Simulation summary

Task: estimate the r²SCAN result for Ti$_3$NiB$_4$ [Pmmm, No. 47].
Answer: E$_{form}$ -0.92 eV per atom

Task: estimate the r2SCAN+rVV10 result for P2O3S2 [Pnn2].
Answer: E$_{form}$ -1.37 eV per atom

Task: estimate the r2SCAN+rVV10 result for ordered CuGaTe$_{1.5}$S$_{0.5}$ [Pc, No. 7].
Answer: E$_{form}$ -0.39 eV per atom

Task: estimate the r²SCAN result for TiFeGe [F-43m, No. 216].
Answer: E$_{form}$ -0.21 eV per atom

Q: What does r²SCAN give for LiPt$_3$ [P-6m2, No. 187]?
A: The E$_{form}$ is -0.28 eV per atom.

Task: estimate the LAK result for NaMg4AlP4 [P-3m1].
Answer: E$_{form}$ -0.73 eV per atom

Task: estimate the r2SCAN+rVV10 result for TlNbS3 [Pnma].
Answer: E$_{form}$ -0.92 eV per atom

Q: What does r2SCAN+rVV10 give for BaCuZnAs2 [I-4m2]?
A: The E$_{form}$ is -0.70 eV per atom.

Q: What does r²SCAN give for Aurivillius-phase BaBi$_2$Nb$_2$O$_9$?
A: The E$_{form}$ is -2.45 eV per atom.

Q: What does rev-vdW-DF2 give for Na$_2$PtBr$_4$ [I4/m, No. 87]?
A: The E$_{form}$ is -0.96 eV per atom.

Task: estimate the r2SCAN+rVV10 result for rock salt CaSe [Fm-3m, No. 225].
Answer: E$_{form}$ -2.34 eV per atom
In the lab, it shows a formation enthalpy of -368.2 kJ/mol (single crystal, 298 K).

Q: What does r²SCAN give for YSnGe [Cmcm]?
A: The E$_{form}$ is -0.68 eV per atom.